{"compound": "ordered Ba0.25Sr0.75Po", "space_group": "Pm-3m", "method": "WC", "hole conductivity effective mass (directional harmonic mean) [mₑ]": 0.248}
{"compound": "YHBrI", "space_group": "R3m", "method": "r2SCAN+D3(BJ)", "hole conductivity effective mass (directional harmonic mean) [mₑ]": 0.970}
{"compound": "SnPb7S2Se4Te2", "space_group": "I4/mmm", "method": "HSE06", "hole conductivity effective mass (directional harmonic mean) [mₑ]": 0.114}
{"compound": "Bi3SbTe6", "space_group": "P2_1/m", "method": "r²SCAN", "hole conductivity effective mass (directional harmonic mean) [mₑ]": 0.600, "Hill shear modulus [GPa]": 7.33, "polycrystalline Young's modulus (Hill) [GPa]": 19.54, "Poisson's ratio (Voigt–Reuss–Hill average)": 0.334, "v_L (polycrystal) [km s⁻¹]": 2.081}
{"compound": "NaSrPb3B3N6", "space_group": "R-3m", "method": "r²SCAN", "hole conductivity effective mass (directional harmonic mean) [mₑ]": 0.442, "Hill shear modulus [GPa]": 40.55, "polycrystalline Young's modulus (Hill) [GPa]": 104.3, "Poisson's ratio (Voigt–Reuss–Hill average)": 0.286, "v_L (polycrystal) [km s⁻¹]": 4.562, "transverse wave speed c_T in a polycrystalline solid [km s⁻¹]": 2.495}
{"compound": "ordered MgSn0.5Si0.5P2", "space_group": "I-4", "method": "LDA", "hole conductivity effective mass (directional harmonic mean) [mₑ]": 0.419}
{"compound": "Cs2MnBr6", "space_group": "Fm-3m", "method": "r2SCAN+rVV10", "remark": "doubtful", "hole conductivity effective mass (directional harmonic mean) [mₑ]": 1.575}
{"compound": "Pb2HgS3", "space_group": "C2/m", "method": "HISS+SOC", "remark": "doubtful", "hole conductivity effective mass (directional harmonic mean) [mₑ]": 0.390}
{"compound": "Ba2CN2Br2", "space_group": "C2/m", "method": "r2SCAN+SOC", "remark": "doubtful", "hole conductivity effective mass (directional harmonic mean) [mₑ]": 2.491}
{"compound": "PtN2", "space_group": "Pa-3", "method": "r²SCAN", "hole conductivity effective mass (directional harmonic mean) [mₑ]": 0.271}
{"compound": "HfZr2SnO8", "space_group": "P-42m", "method": "HSE06", "remark": "doubtful", "hole conductivity effective mass (directional harmonic mean) [mₑ]": 1.946}
{"compound": "BrCl", "space_group": "Cmcm", "method": "vdW-DF", "hole conductivity effective mass (directional harmonic mean) [mₑ]": 2.074, "Hill shear modulus [GPa]": 4.04, "polycrystalline Young's modulus (Hill) [GPa]": 10.45, "Poisson's ratio (Voigt–Reuss–Hill average)": 0.292}